Calculated properties

At the r2SCAN level, a (010)-oriented surface of VRuO3 (P-1, triclinic) (8.5 Å film) (remark: doubtful) shows a magnetic moment per atom of 0.10 μB/atom.
According to PBEsol, a (311)-oriented surface of L12 TaCo3 (Pm-3m, cubic) (4.3 Å film) has a magnetic moment per atom of 0.55 μB/atom.
According to TASK, a (001) slab of MnGaSn (about 12 Å thick) has a magnetic moment per atom of 1.18 μB/atom.
At the LDA level, Zr3MoV2Si3 (Amm2, orthorhombic) shows a magnetic moment per atom of 0.20 μB/atom.
According to HSE06, the (100) surface of CsCaMnCl6 (C2) (10.4 Å film) has a magnetic moment per atom of 0.44 μB/atom.
At the PBEsol level, HfIrCoAl (F-43m) shows a magnetic moment per atom of 0.25 μB/atom.
According to PBEsol, a (110)-oriented surface of L21 TaCo2Al (8.3 Å film) has a magnetic moment per atom of 0.00 μB/atom.
At the PBEsol level, Ca2IrGaO6 (C2/m, monoclinic) shows a magnetic moment per atom of 0.16 μB/atom.
At the PBEsol level, CaCuCl4 (I4/mcm) shows a magnetic moment per atom of 0.14 μB/atom.
At the r2SCAN level, GdZnAsO (P4/nmm) shows a magnetic moment per atom of 1.75 μB/atom.
At the r2SCAN level, MnZrS3 (P21/m, monoclinic) shows a magnetic moment per atom of 1.00 μB/atom.
According to r2SCAN, V4AlSe8 (F-43m, cubic) has a magnetic moment per atom of 0.39 μB/atom.
According to BLYP, a (110)-oriented surface of Hf5Mn4Ga (P4/mmm, tetragonal) (4.5 Å film) has a magnetic moment per atom of 0.76 μB/atom.
At the r2SCAN+rVV10 level, a (110)-oriented surface of Fr3FeF6 (Fm-3m, cubic) (6.8 Å film) shows a magnetic moment per atom of 0.50 μB/atom.
According to LDA+U, CsRb2CrF6 (Fm-3m, cubic) has a magnetic moment per atom of 0.30 μB/atom.
According to HSE06, GdFe2B2 (I4/mmm, tetragonal) has a magnetic moment per atom of 1.91 μB/atom.
At the PBEsol level, Ba2Mn3As2O2 (I4/mmm, tetragonal) (remark: not the ground state) shows a magnetic moment per atom of 0.80 μB/atom.
According to HSE06+D3(BJ), a sheet of ErSeI (Pmmn) (1 layer) (remark: not the ground state) has a magnetic moment per atom of 1.00 μB/atom.
According to PBEsol, a (100)-oriented surface of EuCuGa3 (I4mm, tetragonal) (6.3 Å film) (remark: not the ground state) has a magnetic moment per atom of 1.37 μB/atom.
According to WC, TiAlO3 (Pnma, orthorhombic) has a magnetic moment per atom of 0.20 μB/atom.
According to r2SCAN, a (10-10) slab of GdPt2In (about 8 Å thick) has a magnetic moment per atom of 1.82 μB/atom.
At the HSE06 level, Pd4NiPt (P1, triclinic) shows a magnetic moment per atom of 0.50 μB/atom.
At the PBEsol level, CoNi7 (Fm-3m, cubic) shows a magnetic moment per atom of 0.74 μB/atom.
At the PBEsol level, a (10-10)-oriented surface of CoAl3 (P-3m1, trigonal) (14.6 Å film) shows a magnetic moment per atom of 0.10 μB/atom.